Computed values

Al3Ga2Zn2 (C2/m, No. 12) by PBEsol → cell volume per atom 16.0 Å^3/atom
C14 Laves phase EuMg2 by PBEsol → D(E) averaged from about 0.4 eV below to about 0.4 eV above EF 2.051 states/eV per atom, degree of spin polarisation around EF 65.00 %, max. atomic spin moment ms 6.998 μ_B
VNbTa2S10 (Pm, No. 6) by PET-MAD-S 1.6+D3(BJ) (machine-learned potential) → highest phonon frequency at q = 0 for the cell used in the calculation 607.5 1/cm, energy of mixing ΔE_mix (reference states: Nb3VS10 and Ta3VS10, both in space group Pm) 0.389 meV per atom
orpiment (arsenic(III) sulfide), Sb on the As site (Sb_As) (site 2 of 2), 1 in every 16 substituted by HSE06+D3(BJ) (remark: doubtful: it includes the strain energy of another functional's geometry) → substitutional energy -0.20 eV
InMo4CrV6 (Imm2, No. 44) by SevenNet-l3i5 (machine-learned potential) → polycrystalline shear wave velocity 2.354 km s⁻¹, Debye temperature from elastic constants 324.6 K
SrMoF6 (I4/m), (110) surface, 8.7 Å film by PBEsol → average distance from each atom to its closest neighbor 1.995 Å, extent of the slab's atomic coordinates along the surface normal 8.387 Å, shortest interatomic distance 1.854 Å
NiCu6Zn (P4/mmm), neutral Ni-on-Zn antisite, 32-atom cell, from the pure elements by BLYP (remark: doubtful: it includes the strain energy of another functional's geometry) → formation energy E_f 0.13 eV
aluminum thiophosphate (C2/m, No. 12), sheet, 3 layers thick by HLE16 → electron band mass 0.59 m_e
BiIn2Pt9 (P4/mmm, No. 123), neutral Pt antisite on the In site (Pt_In), supercell size: 24 atoms by r2SCAN → D(E) averaged from about 0.4 eV below to about 0.4 eV above EF 0.775 states/eV per atom
Sr2Zn3O5, (010) film, about 8 Å thick (on the ordered crystal's own axes), with Mg for the outermost Zn by vdW-DF-cx → EA 2.12 eV
ZrVSnSe6 (Cm), sheet, 1 layer by r²SCAN+D3(BJ) (remark: doubtful) → degree of spin polarisation around EF 62.47 %
SrHN (Cmcm, No. 63), (001) face, t_film = 8.1 Å by optB88-vdW → EA 1.70 eV
SnCdPb2Te4 (R3m, No. 160) by PBEsol → min. optical phonon freq. at Γ (imag. as negative) 43.12 1/cm
RhAuGa3 (C2/m), (110) surface, 8.7 Å film by r2SCAN → D(E) averaged from about 0.2 eV below to about 0.2 eV above EF 0.331 states/eV per atom
Ni2CoFeB2 (Cm, No. 8), Ir on the Co site (Ir_Co), 1 in every 6 substituted by HSE06 → D(E) averaged from about 0.4 eV below to about 0.4 eV above EF 0.242 states/eV per atom, degree of spin polarisation around EF -6.85 %, max. atomic spin moment ms 3.230 μ_B
Cu4YMg (F-43m, No. 216), Au on the Cu site (Au_Cu), 1 in every 16 substituted by PBEsol → D(E) averaged from about 0.4 eV below to about 0.4 eV above EF 0.459 states/eV per atom
In2TeS4 (I4/m, No. 87) by r2SCAN → electron band mass 0.32 m_e
silver indium selenide (R-3m, No. 166), Hg on the Ag site (Hg_Ag), 1 in every 7 substituted by PBEsol → unit cell dimension a 3.952 Å, unit-cell parameter c 19.43 Å, ⟨dNN⟩ (dopant site, 6-fold coordination) 2.846 Å, relative change in mean atomic volume 1.115 %
Mg3SnSTeSe2 (Cm) by mBJ → harmonic mean of the directional hole effective masses 0.492 m_e, median optical transition energy 4.521 eV
BiCaO2Cl (P21/m, No. 11), (001) face, t_film = 14.9 Å by HSE06 → computed bandgap 4.70 eV
GaInPAs (Pmm2, No. 25), (010) face, t_film = 6.1 Å by HISS → computed min. direct gap 1.603 eV
mercury indium sulfide (I41/amd, No. 141), neutral In-site vacancy (V_In), supercell size: 28 atoms by r²SCAN+D3(BJ)-ATM → computed max. energy gap near EF 0.541 eV, computed E_gap (HOMO-LUMO) 0.000 eV; vs expt.: undoped HgIn2S4 (spinel, Fd-3m): band gap 2.0 eV
LaAuZn2In (I-4m2) by AM05 → D(E) averaged from about 0.2 eV below to about 0.2 eV above EF 0.695 states/eV per atom
BaSr2Zn (P4mm), (110) surface, 5.7 Å film by r2SCAN → surface formation energy 0.40 J m⁻²
LaC8 (P6/mmm), (10-11) surface, 9.5 Å film by r2SCAN → E_vac − EF 1.83 eV
TiNb2Ta3C6 (P-1, No. 2) by HSE12+SOC → D(E) averaged from about 0.4 eV below to about 0.4 eV above EF 0.263 states/eV per atom
Cr4Mo3 (I4/mmm, No. 139) by HISS → computed bandgap 0.00 eV
In4Ag2Au3 (P3m1, No. 156), neutral Ag antisite on the Au site (Ag_Au) (next to 1 Ag and 7 In), supercell size: 36 atoms by PBEsol → D(E) averaged from about 0.4 eV below to about 0.4 eV above EF 0.352 states/eV per atom
monoclinic arsenic tritelluride, W on the As site (W_As) (6-fold site), 1 in every 12 substituted by rVV10 → total spin magnetic moment of the cell 2.999 μ_B, max. atomic spin moment ms 1.645 μ_B
In3Ga2AlAs6 (Pmm2), Ge substituting for Ga, 1 in 4 by r²SCAN+SOC (remark: doubtful) → substitutional energy 1.41 eV
GaCo3Sc2 (P63/mmc, No. 194) by HSE06 → magnetization M 0.65 Bohr magnetons per atom
Ir2O2F3 (C2/c, No. 15), (001) face, t_film = 8.1 Å by r2SCAN → surface formation energy 1.63 J m⁻²